First-principles data

With r2SCAN+rVV10, we obtain for ordered In0.5Ga0.5Sb2 (#156) a V/N of 31.1 Å³/atom.
With HSE06+D3, we obtain for CuCdAlTe3 (copper cadmium aluminum telluride) (#8) a calculated energy band gap of 1.65 eV.
With r2SCAN+U, we obtain for Fe3TiO5F3 (Pm) a formation energy of -2.40 eV per atom.
With DFT (r2SCAN), we obtain for CrCo7Ga16 intermetallic (#123) a mass density of 7.66 g/cm^3, a decomposition energy (negative if stable) of 57 meV atom⁻¹, an E_coh of 3.55 eV per atom and a N(E_F) of 0.36 per eV per atom.
Calculations on the (010) surface of Ca3Zn2S5 (Pnma) with DFT (r2SCAN) yield a surface energy σ of 0.78 J/m2.
With r2SCAN+rVV10, we obtain for CuMg3SbF5 (#31) a formation energy of -2.88 eV per atom.
With r2SCAN+rVV10, we obtain for Rb2HgP (rubidium mercury phosphide) (#194) a V/N of 34.7 Å³/atom.
Calculations on GaTiSbO6 (#113) with r2SCANh yield a magnetic moment per atom of 0.00 μB/atom.
Calculations on Cr2SnBi4 intermetallic (#123) with r2SCAN+rVV10 yield a formation energy of 0.14 eV per atom.
Calculations on TiTaO3 (titanium tantalum oxide) (#1) with r2SCAN+U yield a max. atomic moment of 0.60 μ_B and a spontaneous magnetization of 0.00 T.
Calculations on trimanganese silicide (#194) with DFT (r2SCAN) yield a mass density of 6.36 g/cm^3, a decomposition energy (negative if stable) of 76 meV atom⁻¹, an E_coh of 3.80 eV per atom and a N(E_F) of 0.50 per eV per atom. In experiments on Mn3Si (cubic, Fm-3m), the density is 6.6 g/cm³.
Calculations on Sc2Te2Se (#36) with r2SCAN+rVV10 yield a mass density of 5.09 g/cm^3, a decomposition energy (negative if stable) of 15 meV atom⁻¹ and an E_coh of 4.83 eV per atom.
Calculations on Ba4As2Te (#122) (carriers: electrons) with PBEsol, with HSE06's band energies yield an acoustic-mode share of the resistance to electron transport, to the nearest 5 percent of 0.00 % and a HSE06 electron DOS effective mass of 0.56 mₑ.
Calculations on ZnMo2O7 (C2/c) with hybrid DFT (HSE06) yield a calculated energy band gap of 3.74 eV.
Calculations on In2Al intermetallic (#2) with DFT (r2SCAN) yield a magnetic moment per atom of 0.00 μB/atom.
With DFT (r2SCAN), we obtain for MnAu4 intermetallic (#87) a max. atomic moment of 4.29 μ_B, a spontaneous magnetization of 0.60 T, an absolute DOS spin polarization at E_F of 5 % and a magnetic energy difference ΔE = E_other − E_FM (lowest-energy other order) of 21 meV per magnetic atom. When MnAu4 (I4/m) is measured, the ordered moment is 4.15 μB (for Mn, ordered alloy) and the saturation moment per atom is 0.83 μB (Ni4Mo type, extrapolated to 0 K).